Q: What does r²SCAN ΔSCF on r²SCAN+rVV10 geometries give for a surface Ti atom (bonded to 5 N, and to Co of the adsorbate; 0.1 Å below the adsorbate-free surface's top heavy atom) beside intact adsorbed CoCp(CO)2 on clean TiN(100) (adsorption density 0.86 nm⁻²) (remark: its lab check passed, but had no case like this; partly dissociated, with a bond stretched by over 18%)?
A: The Ti 2p3/2 binding energy shift relative to the substrate peak is 0.19 eV, the ΔBE_initial(Ti 2p3/2) vs. substrate peak is 0.24 eV and the core-hole screening contribution to the Ti 2p3/2 BE shift relative to the substrate signal is -0.05 eV.

Q: What does PBEsol ΔSCF on r²SCAN+rVV10 geometries give for a surface Ti atom (bonded to H and 8 Si, and to Si of the adsorbate; level with the adsorbate-free surface's top heavy atom) beside intact adsorbed trisilylamine on clean C54-TiSi2(001) slab (adsorption density 0.64 nm⁻²) (remark: its lab check passed, but had no case like this; the thin slab distorts; the surface is metastable, as it has a lower form; at best metastable, as a reacted form is lower; a bond of the surface opens)?
A: The Ti 2p3/2 binding energy shift relative to the substrate peak is 0.43 eV.